{"formula": "NiTiWO6", "sg": "P-31c", "xc": "r2SCAN+U", "distance to the next valence band of its spin [eV]": 0.04}
{"formula": "RuRbBrCl₆", "sg": "No. 1", "xc": "r2SCAN+rVV10", "electrons per atom (filled shells, Rb 4p)": 6.0, "band centre from the valence band top (filled shells, Rb 4p) [eV]": -9.72, "electrons per atom (filled shells, Ru 4d)": 6.3, "band centre from the valence band top (filled shells, Ru 4d) [eV]": -3.48, "electrons per atom (filled shells, Br 4p)": 4.9, "band centre from the valence band top (filled shells, Br 4p) [eV]": -2.76}